Task: estimate the r2SCAN meta-GGA result for PdCuAu₂ in P4/mmm.
Answer: bulk resistivity times mean free path along the axis where the product is largest 11.5 ×10⁻¹⁶ Ω m²

Q: What does r2SCAN meta-GGA give for BaAu₃In₂ in Cmcm?
A: The spectral width of the hyperbolic regime is 0.00 eV and the average interband ε₂ between 800 and 2500 nm is 38.